CsPdPaSe₃ [P2₁/m, monoclinic] by r²SCAN+rVV10 -> field gradient Vzz (Cs) -6.63 ×10²¹ V/m², field gradient's asymmetry (Cs) 0.64, quadrupole coupling size (Cs) 0.550 MHz, highest NQR line (Cs) 0.113 MHz
PdCrTeO₆ [P4₂nm, tetragonal] by r2SCAN meta-GGA -> field gradient Vzz (Cr) 2.13 ×10²¹ V/m², field gradient's asymmetry (Cr) 0.78, quadrupole coupling size (Cr) 7.74 MHz, highest NQR line (Cr) 4.25 MHz, field gradient Vzz (Te) 6.62 ×10²¹ V/m², field gradient's asymmetry (Te) 0.43
NH₄FeMo₂O₈ [Pnma, orthorhombic] by r²SCAN+U -> field gradient Vzz (N) 0.34 ×10²¹ V/m², field gradient's asymmetry (N) 0.90, quadrupole coupling size (N) 0.169 MHz, highest NQR line (N) 0.165 MHz, field gradient Vzz (Fe) -1.22 ×10²¹ V/m², field gradient's asymmetry (Fe) 0.79
Ni₁₂AlB₅ [Immm, orthorhombic] by r2SCAN meta-GGA -> field gradient Vzz (Al) -1.28 ×10²¹ V/m², field gradient's asymmetry (Al) 0.58, quadrupole coupling size (Al) 4.53 MHz, highest NQR line (Al) 1.28 MHz
Ti4Ta2C3Sb3 [C2/c] by r2SCAN meta-GGA -> field gradient Vzz (Ta) 8.91 ×10²¹ V/m², field gradient's asymmetry (Ta) 0.00, quadrupole coupling size (Ta) 683 MHz, highest NQR line (Ta) 146 MHz
BiCrUO₆ [P3̄1c, trigonal] by r²SCAN+U -> field gradient Vzz (Bi) -4.99 ×10²¹ V/m², field gradient's asymmetry (Bi) 0.00, quadrupole coupling size (Bi) 50.9 MHz, highest NQR line (Bi) 8.48 MHz, field gradient Vzz (Cr) -0.58 ×10²¹ V/m², field gradient's asymmetry (Cr) 0.00
MnPt12Zn3 [P4/mmm] by r2SCAN meta-GGA -> field gradient Vzz (Mn) -0.39 ×10²¹ V/m², field gradient's asymmetry (Mn) 0.00, quadrupole coupling size (Mn) 3.12 MHz, highest NQR line (Mn) 0.936 MHz
MgRh₂Si₂ [I4/mmm, tetragonal] by r2SCAN meta-GGA -> field gradient Vzz (Mg) -0.73 ×10²¹ V/m², field gradient's asymmetry (Mg) 0.00, quadrupole coupling size (Mg) 3.53 MHz, highest NQR line (Mg) 1.06 MHz, field gradient Vzz (Rh) 1.11 ×10²¹ V/m², field gradient's asymmetry (Rh) 0.00
CsAg₂AlF₆ [R3̄, rhombohedral] by r2SCAN meta-GGA -> field gradient Vzz (Al) -0.02 ×10²¹ V/m², field gradient's asymmetry (Al) 0.00, quadrupole coupling size (Al) 0.072 MHz, highest NQR line (Al) 0.022 MHz, field gradient Vzz (F) 7.24 ×10²¹ V/m², field gradient's asymmetry (F) 0.30
Ba₃Sr₃Sb₂P₄ [P6̄2m, hexagonal] by r²SCAN+rVV10 -> field gradient Vzz (Ba) -6.47 ×10²¹ V/m², field gradient's asymmetry (Ba) 0.68, quadrupole coupling size (Ba) 36.9 MHz, highest NQR line (Ba) 19.8 MHz, field gradient Vzz (Sr) 2.09 ×10²¹ V/m², field gradient's asymmetry (Sr) 0.07
Na3Tl3VI8 [R-3m] by r²SCAN+U+rVV10 -> field gradient Vzz (V) -0.025 ×10²¹ V/m², field gradient's asymmetry (V) 0.05, quadrupole coupling size (V) 0.031 MHz, highest NQR line (V) 0.007 MHz
C₄H₁₀N₄Si [P2₁, monoclinic] by r²SCAN+rVV10 -> field gradient Vzz (Si) 8.72 ×10²¹ V/m², field gradient's asymmetry (Si) 0.02